Calculated properties

When tetragonal AgSn4 [I4/mmm, no. 139] is calculated with r2SCAN, the formation energy is 0.21 eV/atom.
When orthorhombic ordered Ga0.75Al0.25P0.5As0.5 [Pmm2, no. 25] is calculated with WC, the calculated smallest direct gap is 1.186 eV.